Calculated properties

* RhPt₃ (I4/mmm, No. 139), Au substituting for Rh (Au_Rh), 1/8 substitution: r2SCAN density of states within about 0.4 eV of the Fermi level 1.531 states/eV per atom
* WHfS₄ (C2/m, No. 12): rSCAN density of states within about 0.4 eV of the Fermi level 0.484 states/eV per atom
* PtTe₂ (C2/m, No. 12), Nb substituting for Pt (Nb_Pt), 1/12 substitution: vdW-DF2 density of states within about 0.4 eV of the Fermi level 0.405 states/eV per atom
* Sc₆GeS₅ (C2/m, No. 12), B substituting for S (B_S) (site 3 of 3), 1/20 substitution: r2SCAN+rVV10 density of states within about 0.4 eV of the Fermi level 0.384 states/eV per atom
* SrRhPdP₂ (I4̄m2, No. 119): r2SCAN+SOC density of states within about 0.4 eV of the Fermi level 0.566 states/eV per atom
* Ca₂Pt₂In₃Sn (Cm, No. 8), Zr substituting for Ca (Zr_Ca) (next to 8 In, 3 Pt and 2 Sn), 1/8 substitution: r2SCAN density of states within about 0.4 eV of the Fermi level 0.349 states/eV per atom
* La3InSn3 (P-1), neutral La vacancy (7-fold site), 28-atom cell: r2SCAN+SOC density of states within about 0.4 eV of the Fermi level 0.615 states/eV per atom
* Sc₃PTe (P2₁/m, No. 11), Br substituting for Te (Br_Te), 1/6 substitution: HISS density of states within about 0.4 eV of the Fermi level 0.514 states/eV per atom
* Y₂IrNi₃ (R3̄m, No. 166), neutral Ni antisite on the Y site (Ni_Y), 24-site supercell: HSE06 density of states within about 0.4 eV of the Fermi level 0.608 states/eV per atom
* Mg₃AuN (Pm3̄m, No. 221), O substituting for N (O_N), 1/8 substitution: HSE06 density of states within about 0.4 eV of the Fermi level 0.265 states/eV per atom
* LaRhCuZn (R3m, No. 160), neutral Rh antisite on the La site (Rh_La), 32-site supercell: r2SCAN density of states within about 0.4 eV of the Fermi level 0.482 states/eV per atom
* ZrCuSi (Pnma, No. 62), Mn substituting for Cu (Mn_Cu), 1/8 substitution: TASK density of states within about 0.4 eV of the Fermi level 0.422 states/eV per atom
* tetragonal Pt₂Si, Co substituting for Pt (Co_Pt), 1/16 substitution: rev-vdW-DF2 (remark: doubtful: the cell's symmetry or starting geometry may have kept it from a lower structure) density of states within about 0.4 eV of the Fermi level 0.422 states/eV per atom
* SrAg₂Al₃ (P6/mmm, No. 191): PBEsol density of states within about 0.4 eV of the Fermi level 0.281 states/eV per atom
* RuCo2Cu (P4/mmm), neutral Ru vacancy, 32-atom cell: PBEsol density of states within about 0.4 eV of the Fermi level 1.241 states/eV per atom, spin polarisation near the Fermi level -29.86 %, net spin moment of the cell 34.85 μB, largest spin moment on one atom 1.706 μB
* NbMo₂SSe₅, neutral vacancy on the Se sublattice (V_Se) (site 1 of 5) in a sheet, 27-site supercell: HSE12 density of states within about 0.4 eV of the Fermi level 0.202 states/eV per atom